According to HISS, a near-interfacial Si DB (back bonds to 2 O and 1 Si) in the SiO2/Si0.75Ge0.25(110) structure with Si0.75Ge0.25 constrained in-plane to the Si lattice (1.4 Å into the amorphous SiO2 from interface 1, total charge 0, reaction: Si-H + H′2 → Si-H′ + HH′) (remark: one path at one site in one model; the same calculation in HSE06 missed its lab check) has an initial-state energy relative to the isolated neutral passivated site and gas-phase H2 of 0.45 eV, a TS energy vs. isolated neutral passivated site + H2(g) of 2.63 eV and a relative energy of the final state (zero = neutral passivated site alone + H2 gas) of 0.06 eV.

At the scalar-relativistic r²SCAN level, an isolated neutral Zr–Pb atom pair (lowest-lying state found, unrestricted orbitals) shows an expectation value of S² at a separation of 2.4 Å of 6.09 and an expectation value of S² at a separation of 2.6 Å of 6.07.

According to r²SCAN + a Boltzmann size-effect model, hcp Zn (space group P63/mmc) ((10-11) top surface, current in that plane and perpendicular to [-12-10], single crystal with fully diffuse surfaces) (remark: not checked against measurements) has a ρ(295 K) of a square wire, w = h = 5 nm of 23.2 micro-ohm cm, a ρ(295 K) of a square wire, w = h = 10 nm of 15.5 micro-ohm cm and a ρ(295 K) of a square wire, w = h = 20 nm of 11.5 micro-ohm cm.

According to rev-vdW-DF2 with spin-orbit coupling, an R-type WS2 homobilayer with AbA BcB stacking (in-plane lattice strained -4% along both axes, site letters run upward, cations lowercase and anions uppercase) (remark: not checked against measurements) has a VB1–VB2 splitting at K of 53 meV and an average electrostatic potential at the top-layer atoms relative to the bottom-layer atoms of -43.9 mV.

According to RPBE ΔSCF on r²SCAN+rVV10 geometries, a C atom (bonded to 2 C and S) of intact adsorbed PhSH on Mo(110) with one threefold-site O atom per two top-layer Mo atoms (2×1 periodicity) (at a coverage of 0.89/nm²) (remark: its lab check passed, but had no case like this) has a C 1s binding energy (referenced to the Fermi level, calibrated to one measured line) of 285.03 eV.

According to optB88-vdW//r²SCAN+rVV10, the reaction HfCp(NMe2)3 → C11H22HfN3* + H* (by C-H scission; HfCp(NMe2)3 = (cyclopentadienyl)tris(dimethylamido)hafnium) on W(110) (clean surface) (1.13 nm² of surface per supercell) (remark: r2SCAN+rVV10 missed its lab check on barriers; crowded by its periodic images) has a transition-state level, with the zero of energy at the separated reactants of -2.52 eV.

At the ωB97M-V//ωB97X-D3(BJ) level, gaseous MoMeF2 (name: difluoro(methyl)molybdenum) (remark: not checked against measurements) shows a vertical IE of 8.86 eV, a first adiabatic ionization energy of 8.49 eV, an EA_v of 0.71 eV, an AEA of 1.03 eV and a vertical detachment energy of the anion of 1.82 eV.

According to r²SCAN + a wind-force scattering model, the vacancy-mediated Au self-diffusion jump in AlAu (space group P21/m, #11) (jump between equivalent 2e Au sites (nearest neighbor Al at 2.59 Å), distance 2.93 Å, vector (-0.38, -0.5, -0.01) in fractional coordinates, β = 92°) (remark: this method missed its lab check) has a wind effective valence times resistivity, K, with the current parallel to the atomic jump (negative sign for a wind force along the electron flow) of -209 micro-ohm cm.

According to a collision-limit estimate on ωB97M(2)//PBE0-D3(BJ), the gas-phase reaction Ga(OH)3 → Ga(OH)2 + OH (remark: not checked against measurements) has a log10 of an upper bound on the high-pressure rate constant in s⁻¹ at 200 °C of -29.0, a log10 of an upper bound on the high-pressure rate constant in s⁻¹ at 300 °C of -20.7 and a log10 of an upper bound on the high-pressure rate constant in s⁻¹ at 400 °C of -15.0.

At the CCSD(T)//PBE0-D3(BJ) level, the gas-phase reaction V(vinyl)Cl3 → VCl3 + vinyl (remark: not checked against measurements; the program warned about an electronic state) shows a ΔH_diss(298 K) of the bond of 232.8 kJ mol⁻¹.

According to ωB97M-V//r²SCAN+rVV10, the reaction O-H* + Hf(MeCp)2Me(OMe) → O-Hf(MeCp)2(OMe)* + CH4 (Hf(MeCp)2Me(OMe) = methoxo(methyl)bis(methylcyclopentadienyl)hafnium) at a full inhibitor layer of butanethiol (bound by BuSH + OH* → C4H9S* + H2O; 3.3 per nm²) on OH-terminated amorphous HfO2 (6.7 OH nm⁻²) (1.19 nm² of surface per supercell) (remark: not checked against measurements; a surface atom is drawn up, over an unknown barrier; one patch of a glass that a learned potential made; the separated products may be too high) has an energy of the separated products relative to the separated reactants of -0.62 eV.

According to ωB97M-V//ωB97X-D3(BJ), removal of one neutral hydrogen atom from WH2F2⁺ in vacuum to leave WHF2⁺ (remark: not checked against measurements) has a dissociation energy (T = 0 K) of 2.90 eV.

According to RPBE ΔSCF on r²SCAN+rVV10 geometries, a surface Al atom (bonded to 6 Ru and 3 Al, and to O of the adsorbate; 0.1 Å above the adsorbate-free surface's top heavy atom) beside intact adsorbed SO2 on bare RuAl(110) (coverage 1.00 per nm²) (remark: its lab check passed, but had no case like this) has an Al 2p3/2 BE shift from the substrate signal of 0.66 eV.

At the HSE06 on r²SCAN+rVV10 geometries level, Ca-doped tetragonal (P42/nmc) HfO2 with Ca on 3.12% of cation sites and compensating vacancies on 1.56% of O sites (in-plane lattice fixed to the polar phase's (001) plane at -3% biaxial strain, most stable orientation of this phase, one Hf31CaO63 special quasirandom structure) (remark: not checked against measurements) shows a highest occupied level relative to that of the polar Pca2_1 film, aligned at the anions of 0.00 eV and an anion-aligned conduction band edge, with the polar Pca21 film's conduction band edge as zero of 0.47 eV.

According to PBEsol ΔSCF on r²SCAN+rVV10 geometries, a Ti atom (in Br3Ti; bonded to 3 Br, and to 4 Si of the surface) of reacted TiBr4 (split into Br3Ti (on Si) and Br (on Si)) on unpassivated silicon (100) in the p(2×2) tilted-dimer structure (at a coverage of 0.85/nm²) (remark: not checked against measurements; other products may be lower; less sure, as electrons probably drifted into a level that the hole pulls down; less sure for a transition metal in a compound) has a ΔBE(Ti 2p3/2) vs. gas-phase TiBr4 (reference Ti bonded to 4 Br) of -3.37 eV.

According to optB88-vdW//rev-vdW-DF2, the dissociation of adsorbed CHCHCHCHCHCHO into adsorbed CHCHCHCHCHCO and H on Rh(111) (remark: not checked against measurements) has a ΔE of reaction with adsorbates at infinite separation of -0.26 eV.